Formula & Symmetry & Method & Remark & Result & observed \\
\hline
Heusler Ru$_2$MnGa & - & r2SCAN meta-GGA & not the ground state & mass density 10.25 g cm⁻³; mean distance to the closest neighbouring atom 2.581 angstrom; unit-cell parameter a 5.961 angstrom; mean distance between the ruthenium site and the 8 closest atoms 2.581 angstrom & a = 5.992 Å (L21, 298 K) \\
MgZn3S2Se2 & R-3m & r2SCAN meta-GGA & - & mass density 5.144 g cm⁻³; mean distance to the closest neighbouring atom 2.598 angstrom; unit-cell parameter a 3.697 angstrom; lattice parameter c 36.20 angstrom; mean distance between the zinc site and the 6 closest atoms 2.614 angstrom & - \\
rhombohedral Cl6 Cu2 Na1 Sc1 & R$\bar{3}$, rhombohedral & HSE06 hybrid DFT & - & mass density 2.859 g cm⁻³; mean distance to the closest neighbouring atom 2.347 angstrom; unit-cell parameter a 6.562 angstrom; lattice parameter c 19.05 angstrom; Cu–neighbour distance averaged over the 6 closest atoms 2.949 angstrom & - \\
tetragonal Ag1 Al6 Co4 Rh1 & I4/mmm, tetragonal & r2SCAN meta-GGA & - & mass density 6.815 g cm⁻³; mean distance to the closest neighbouring atom 2.482 angstrom; unit-cell parameter a 3.979 angstrom; lattice parameter c 18.73 angstrom; Rh–neighbour distance averaged over the 14 closest atoms 2.798 angstrom; Ag–neighbour distance averaged over the 14 closest atoms 2.804 angstrom & - \\
orthorhombic ordered Sr$_{0.75}$Ca$_{0.25}$Se & Cmmm, orthorhombic & HSE06 hybrid DFT & - & mass density 4.328 g cm⁻³; mean distance to the closest neighbouring atom 3.071 angstrom; unit-cell parameter a 8.758 angstrom; unit-cell edge length b 12.38 angstrom; lattice parameter c 4.378 angstrom; Sr–neighbour distance averaged over the 6 closest atoms 3.113 angstrom & - \\
orthorhombic Rh2 Ta1 W3 & Cmmm, orthorhombic & r2SCAN meta-GGA & - & mass density 16.82 g cm⁻³; mean distance to the closest neighbouring atom 2.671 angstrom; unit-cell parameter a 3.587 angstrom; unit-cell edge length b 4.177 angstrom; lattice parameter c 12.36 angstrom; mean distance between the rhodium site and the 14 closest atoms 2.888 angstrom & - \\
orthorhombic ordered W$_{0.5}$Mo$_{0.5}$Ru$_2$Ir & Amm2, orthorhombic & r2SCAN meta-GGA & - & mass density 15.71 g cm⁻³; mean distance to the closest neighbouring atom 2.679 angstrom; unit-cell parameter a 4.351 angstrom; unit-cell edge length b 5.486 angstrom; lattice parameter c 9.461 angstrom; mean distance between the iridium site and the 12 closest atoms 2.718 angstrom & - \\
trigonal La1 Y1 & P$\bar{3}$m1, trigonal & r2SCAN meta-GGA & - & mass density 5.292 g cm⁻³; mean distance to the closest neighbouring atom 3.594 angstrom; unit-cell parameter a 3.729 angstrom; lattice parameter c 11.87 angstrom; mean distance between the yttrium site and the 12 closest atoms 3.662 angstrom & - \\
monoclinic Cd1 Cu2 Se1 Si1 Te3 & Cm, monoclinic & r2SCAN meta-GGA & - & mass density 5.706 g cm⁻³; mean distance to the closest neighbouring atom 2.484 angstrom; unit-cell parameter a 8.536 angstrom; unit-cell edge length b 8.568 angstrom; lattice parameter c 7.157 angstrom; interaxial angle β in the conventional cell 125.8 ° & - \\
orthorhombic Cd1 Li2 Se2 Sn1 Te2 & Fmm2, orthorhombic & HSE06 hybrid DFT & - & mass density 4.653 g cm⁻³; mean distance to the closest neighbouring atom 2.618 angstrom; unit-cell parameter a 8.559 angstrom; unit-cell edge length b 8.870 angstrom; lattice parameter c 12.38 angstrom; Te–neighbour distance averaged over the 4 closest atoms 2.762 angstrom & - \\
rhombohedral Cd2 Ni3 Si1 & R$\bar{3}$m, rhombohedral & r2SCAN meta-GGA & - & mass density 8.772 g cm⁻³; mean distance to the closest neighbouring atom 2.464 angstrom; unit-cell parameter a 5.067 angstrom; lattice parameter c 10.96 angstrom; mean distance between the cadmium site and the 16 closest atoms 2.889 angstrom & - \\
MgCdS2 & I-42d & r2SCAN meta-GGA & - & mass density 3.480 g cm⁻³; mean distance to the closest neighbouring atom 2.473 angstrom; unit-cell parameter a 5.763 angstrom; lattice parameter c 11.54 angstrom; Cd–neighbour distance averaged over the 4 closest atoms 2.547 angstrom & - \\
Pd2PtCu & P4/mmm & r2SCAN meta-GGA & - & mass density 13.80 g cm⁻³; mean distance to the closest neighbouring atom 2.646 angstrom; unit-cell parameter a 2.736 angstrom; lattice parameter c 7.576 angstrom; mean distance between the copper site and the 12 closest atoms 2.656 angstrom & - \\
In3TePS & P3m1 & GGA-PBEsol & - & mass density 6.332 g cm⁻³; mean distance to the closest neighbouring atom 2.796 angstrom; unit-cell parameter a 4.040 angstrom; lattice parameter c 9.925 angstrom; mean distance between the phosphorus site and the 6 closest atoms 2.742 angstrom & - \\
SrCuCrAs2 & F222 & r2SCAN meta-GGA & - & mass density 5.710 g cm⁻³; mean distance to the closest neighbouring atom 2.641 angstrom; Sr–neighbour distance averaged over the 20 closest atoms 3.636 angstrom & - \\
trigonal Ba1 O6 Os2 & P$\bar{3}$1m, trigonal & GGA-PBEsol & - & mass density 7.603 g cm⁻³; mean distance to the closest neighbouring atom 2.025 angstrom; unit-cell parameter a 5.332 angstrom; lattice parameter c 5.445 angstrom; mean distance between the barium site and the 6 closest atoms 2.671 angstrom & - \\